tetragonal WCu2MgN4 in I-42m; WC; formation energy: -0.3 eV/atom
tetragonal AlHf4CN4 in I4mm; r²SCAN; density: 11.96 g/cm³; mean distance to the nearest neighbour: 2.141 Å; lattice constant a: 3.179 Å; lattice constant c: 22.23 Å; mean distance from the Al site to its 6 nearest neighbours: 2.165 Å
triclinic NiCoHf2Si2Ge2 in P1, P1 order with 50% unlike pairs; HSE; density of states within about 0.4 eV of the Fermi level: 0.273 states/eV per atom
hexagonal AgYO2 in P6_3/mmc; Hartree-Fock; calculated smallest direct gap: 11.72 eV
Ba2Pb4HfO8 in I4/mmm, at 3 GPa; SG4; volume: 18 Å³/atom
tetragonal NiMn2W in P4/mmm; GGA-PBEsol; elastic constant C12: 211.3 GPa; elastic constant C13: 243.8 GPa; elastic constant C33: 373.8 GPa; elastic constant C44: 206.8 GPa; largest spin moment on one atom: 0.852 μB; Poisson's ratio (Hill average): 0.299
orthorhombic AlMg2Si2 in Immm; r²SCAN; bulk modulus: 73 GPa
monoclinic W2Ta5 in C2/m; r²SCAN; volume: 17 Å³/atom